Task: estimate the rev-vdW-DF2//r²SCAN+rVV10 result for the removal of one surface atom as SrCl2(g) on hydroxylated tetragonal SrTiO3(001) surface with SrO termination in reconstructed form, carrying OH that bridge two Sr and lattice OH, after 3.3 HCl per nm² have adsorbed (cell area 1.21 nm²) (remark: not checked against measurements; a rebuilt layer, which a real surface needn't reach; an upper bound).
Answer: removal energy (at the easiest site found, with any ligands taken from the surface) 4.47 eV

Q: What does HSE06//r²SCAN+rVV10 give for the removal of one surface atom as SiF4(g) on β-Si3N4(0001) with 6.0 F and 6.0 NH per nm², after adsorbing 4.0 HF per nm² (1.50 nm² cell) (remark: not checked against measurements; a rebuilt layer, which a real surface needn't reach; an upper bound)?
A: The removal energy (at the easiest site found, with any ligands taken from the surface) is 3.10 eV.

Task: estimate the rev-vdW-DF2//r²SCAN+rVV10 result for the removal of one surface atom as SiCl(g) on 4H-SiC(0001) (top Si atoms each bonded to one H) after replacing 12.2 H/nm² with Cl (cell area 0.98 nm²) (remark: not checked against measurements; a rebuilt layer, which a real surface needn't reach; an upper bound; on the hexagonally stacked one of this polytype's two terraces).
Answer: removal energy (at the easiest site found, with any ligands taken from the surface) 8.13 eV

Task: estimate the rev-vdW-DF2//r²SCAN+rVV10 result for the removal of one surface atom as Al(g) on initially clean Al(100) after adsorption of 0.8 N atoms per nm² (cell area 1.27 nm²) (remark: not checked against measurements; a rebuilt layer, which a real surface needn't reach; an upper bound).
Answer: removal energy (at the easiest site found, with any ligands taken from the surface) 4.22 eV

Task: estimate the HSE06//r²SCAN+rVV10 result for the removal of one surface atom as TiF4(g) on HF-treated TiO2 anatase (001) (bare before treatment, 10.9 HF/nm² adsorbed) (cell area 1.28 nm²) (remark: not checked against measurements; a rebuilt layer, which a real surface needn't reach; an upper bound; the starting surface has a lower form).
Answer: removal energy (at the easiest site found, with any ligands taken from the surface) 2.23 eV

Q: What does RPBE//r²SCAN+rVV10 give for the removal of one surface atom as SiO(g) on rearranged form of bare C54-TiSi2(001), after adsorbing 5.1 O per nm² (1.57 nm² cell) (remark: not checked against measurements; a rebuilt layer, which a real surface needn't reach; an upper bound)?
A: The removal energy (at the easiest site found, with any ligands taken from the surface) is 3.20 eV.

Q: What does r²SCAN+rVV10 give for the removal of one surface atom as Rh(g) on initially bare Rh(111), after adsorbing 1.3 N per nm² (0.75 nm² cell) (remark: not checked against measurements; an upper bound; its electronic state is in doubt; r2SCAN+rVV10's magnetism here may be an artefact)?
A: The removal energy (at the easiest site found, with any ligands taken from the surface) is 7.57 eV.

Q: What does rev-vdW-DF2//r²SCAN+rVV10 give for the removal of one surface atom as SiF2(g) on 3.9 HF nm⁻² on initially bare Si(111) with the (2×2) adatom–rest-atom reconstruction (cell area 1.53 nm²) (remark: not checked against measurements; a rebuilt layer, which a real surface needn't reach; an upper bound)?
A: The removal energy (at the easiest site found, with any ligands taken from the surface) is 2.14 eV.

Task: estimate the r²SCAN+rVV10 result for the removal of one surface atom as Co(g) on initially clean Co(0001) after adsorption of 6.3 Cl atoms per nm² (cell area 0.63 nm²) (remark: not checked against measurements; an upper bound).
Answer: removal energy (at the easiest site found, with any ligands taken from the surface) 5.87 eV

Task: estimate the HSE06//r²SCAN+rVV10 result for the removal of one surface atom as CCl4(g) on diamond(100)-(2×1), with one H on each dimer atom, after replacing 7.9 H per nm² by Cl (1.01 nm² cell) (remark: not checked against measurements; an upper bound).
Answer: removal energy (at the easiest site found, with any ligands taken from the surface) 9.01 eV

Task: estimate the rev-vdW-DF2//r²SCAN+rVV10 result for the removal of one surface atom as NiO(g) on NiSi(010) (Pnma, b < a and b < c) with 0.9 O atoms per nm² adsorbed on the clean surface (cell area 1.13 nm²) (remark: not checked against measurements; a rebuilt layer, which a real surface needn't reach; an upper bound; the starting surface has a lower form).
Answer: removal energy (at the easiest site found, with any ligands taken from the surface) 7.36 eV

Task: estimate the RPBE//r²SCAN+rVV10 result for the removal of one surface atom as Nb(g) on initially bare NbN(100), after replacing 7.7 N per nm² by 3 F each (0.78 nm² cell) (remark: not checked against measurements; a rebuilt layer, which a real surface needn't reach; an upper bound; its electronic state is in doubt; r2SCAN+rVV10's magnetism here may be an artefact; the slab may be too thin).
Answer: removal energy (at the easiest site found, with any ligands taken from the surface) 8.78 eV